{"compound": "Sc2RuIr", "space_group": "Fm-3m", "method": "DFT-LDA", "DOS within ~0.2 eV of E_F [states/eV per atom]": 0.421, "⟨v_F⟩ [10⁵ m/s]": 7.751, "Voigt–Reuss–Hill shear modulus [GPa]": 81.79, "Young's modulus (Voigt–Reuss–Hill average) [GPa]": 213.8, "elastic stiffness coefficient c11 [GPa]": 311.0, "elastic stiffness coefficient c12 [GPa]": 121.0}
{"compound": "SbBSe", "space_group": "R-3m", "method": "DFT (r2SCAN)", "DOS within ~0.2 eV of E_F [states/eV per atom]": 0.126}
{"compound": "cubic intermetallic V6PdPt", "space_group": "Pm-3", "system": "cell parameters taken from Ta6PdPt", "method": "DFT-LDA", "DOS within ~0.2 eV of E_F [states/eV per atom]": 1.891}
{"compound": "rhombohedral intermetallic Hf2NiAl3", "space_group": "R-3m", "method": "DFT (r2SCAN)", "DOS within ~0.2 eV of E_F [states/eV per atom]": 0.733, "Voigt–Reuss–Hill shear modulus [GPa]": 99.88, "Young's modulus (Voigt–Reuss–Hill average) [GPa]": 242.5, "elastic stiffness coefficient c11 [GPa]": 272.2, "elastic stiffness coefficient c12 [GPa]": 66.29, "elastic stiffness coefficient c13 [GPa]": 77.39}
{"compound": "Rh6Pt", "space_group": "C2/m", "system": "+1.6% uniaxial strain along [010]", "method": "hybrid DFT (HSE06)", "DOS within ~0.2 eV of E_F [states/eV per atom]": 0.904, "energy relative to the unstrained structure [meV/atom]": 3.612, "σ (uniaxial, tension positive) [GPa]": 5.311}
{"compound": "Hf3Sc2In3", "space_group": "Immm", "method": "DFT (r2SCAN)", "DOS within ~0.2 eV of E_F [states/eV per atom]": 0.590, "Voigt–Reuss–Hill shear modulus [GPa]": 51.91, "Young's modulus (Voigt–Reuss–Hill average) [GPa]": 131.6, "Hill-averaged Poisson ratio": 0.267, "longitudinal sound velocity v_l (polycrystalline) [km/s]": 4.220, "polycrystalline shear wave velocity [km/s]": 2.379}
{"compound": "MoN", "space_group": "P63/mmc", "system": "+4.5% shear strain between [0001] and [11-20]", "method": "DFT (r2SCAN)", "DOS within ~0.2 eV of E_F [states/eV per atom]": 0.368, "energy relative to the unstrained structure [meV/atom]": 14.61, "τ [GPa]": 10.37}
{"compound": "SbSO", "space_group": "I4/mmm", "method": "MGGAC", "DOS within ~0.2 eV of E_F [states/eV per atom]": 0.051}